Computed values

crystal & space group & system & method & remark & result \\
\hline
rhodium aluminide & Pm$\bar{3}$m & Ta impurity, chemical potentials bounded by the elemental phases or spontaneous vacancy formation, competing compounds not considered & optB86b-vdW on r2SCAN geometries & the same calculation in r2SCAN missed its lab check; this route is in doubt & Rh-rich equilibrium activation enthalpy of diffusion via V_Rh, with its most stable site as the zero of energy 8.35 eV; equilibrium activation energy for diffusion by the Rh vacancy mechanism, relative to its most stable site (Al-rich limit) 3.27 eV \\
rhodium silicide & Pnma & Ir impurity, chemical potentials bounded by the elemental phases or spontaneous vacancy formation, competing compounds not considered & PBEsol on r2SCAN geometries & the same calculation in r2SCAN missed its lab check & Rh-rich equilibrium activation enthalpy of diffusion via V_Rh, with its most stable site as the zero of energy 5.77 eV; equilibrium activation energy for diffusion by the Rh vacancy mechanism, relative to its most stable site (Si-rich limit) 4.00 eV \\